When the etch step (*Si)2(*SiCl)Si• + C2F6(g) → (*Si)2(*SiCl)SiF + CF3(CF2)(g) (the dangling bond taking F from C2F6) on Si(100) 2×1 with both atoms of every dimer bearing one Cl (surface unit cell of 1.18 nm²) is calculated with HSE06-D3(BJ)//r²SCAN+rVV10 with a CCSD(T) cluster correction (remark: not checked against measurements), the adsorption energy before reaction (negative if bound) is -0.17 eV, the reaction energy (from the separated reactants to the separated products) is -0.34 eV, the reaction energy (from the separated reactants to the adsorbed products, before desorption) is -0.55 eV and the desorption energy of the gaseous product is 0.21 eV. We ran HSE06-D3(BJ)//r²SCAN+rVV10 on the reaction SiH2Cl2(g) → SiH2Cl* + Cl* (dissociative adsorption; SiH2Cl goes to the Ge atom and Cl to the Si atom) at the two atoms of one dimer (bare Si and bare Ge) on otherwise hydrogen-covered Si0.5Ge0.5(001)-(2×1) surface, epitaxially strained to the Si lattice parameter (−2.0%) (surface cell area 2.36 nm²) (remark: not checked against measurements; one random arrangement of the alloy) and found that its adsorption energy before reaction (negative if bound) is -0.53 eV and its reaction energy (from the separated reactants to the product) is -2.28 eV. We ran r²SCAN+rVV10 on the etch step (*O)2SiF2 + PF5(g) → (*O)SiF3 + *OPF4 (PF5 breaking the Si-O back bond) on hydroxylated α-quartz SiO2(0001) (9.7 geminal silanols/nm²) (1.44 nm² supercell) (remark: not checked against measurements) and found that its adsorption energy before reaction (negative if bound) is -0.46 eV, its reaction energy (from the separated reactants to the product) is 1.89 eV and its reaction energy (from the separated reactants to the product, at the best site found) is 1.78 eV. When the reaction MoO2Cl2 → MoO2Cl* + Cl* (dissociative adsorption) on clean a-InGaZnO4 slab (1.16 nm² surface cell) is calculated with r²SCAN+rVV10 (remark: not checked against measurements; one patch of a glass that a learned potential made), the adsorption energy before reaction (negative if bound) is -3.10 eV, the reaction energy (from the separated reactants to the product) is -2.45 eV and the reaction energy (from the separated reactants to the product, at the best site found) is -3.32 eV. We ran ωB97M-V//r²SCAN+rVV10 on the etch step (*N)SiF3 + HCOOH(g) → *NH + SiF3(OCHO)(g) (HCOOH breaking the last Si-N back bond; once the site has reacted with 2 HF) on Si3N4(0001) (β phase) covered by NH2 at 6.0 per nm² and NH at 6.0 per nm² (surface unit cell of 1.50 nm²) (remark: not checked against measurements) and found that its adsorption energy before reaction (negative if bound) is -0.66 eV, its reaction energy (from the separated reactants to the separated products) is -0.02 eV, its reaction energy (from the separated reactants to the adsorbed products, before desorption) is -0.68 eV and its desorption energy of the gaseous product is 0.66 eV. When the reaction Ge-H* + AlMe3 → Ge-AlMe2* + CH4 (ligand exchange on a hydrogen-ended surface) on Ge(100)-(2×1), with one H on each dimer atom (1.28 nm² cell) is calculated with ωB97M-V//r²SCAN+rVV10 (remark: not checked against measurements), the adsorption energy before reaction (negative if bound) is -0.63 eV, the reaction energy (from the separated reactants to the separated products) is -0.88 eV, the reaction energy (from the separated reactants to the adsorbed products, before desorption) is -1.15 eV and the desorption energy of the gaseous product is 0.27 eV.